Calculated properties

DFT (PBEsol) gives K2PbSnO3 (C2) (-1% biaxial strain in the (001) plane) a length of lattice vector a of 11.63 Å, a lattice parameter b of 8.270 Å, a c-axis lattice parameter of 8.331 Å, a ρ of 5.207 g/cm^3, a mean nearest-neighbour (NN) spacing of 2.289 Å and a shortest K nearest-neighbour distance of 2.765 Å.
DFT (PBE) predicts that cubic Co21Hf2B6 (Fm-3m, #225) has a length of lattice vector a of 10.54 Å. Experimentally, it has a = 10.574 Å (Cr23C6 type (tau)).
DFT (r2SCAN) predicts that NbTi2Al6 (C222) has a length of lattice vector a of 4.981 Å, a lattice parameter b of 8.630 Å, a c-axis lattice parameter of 6.977 Å, a ρ of 3.881 g/cm^3 and a mean nearest-neighbour (NN) spacing of 2.710 Å.
DFT (PBEsol) predicts that orthorhombic Ta2O5 (Cmmm, #65) has a length of lattice vector a of 3.849 Å, a lattice parameter b of 13.01 Å, a c-axis lattice parameter of 3.868 Å, a ρ of 7.575 g/cm^3 and a mean nearest-neighbour (NN) spacing of 1.937 Å. In the lab, Ta2O5 (phase not stated) shows a density of 8.2 g/cm³ (printed as specific gravity).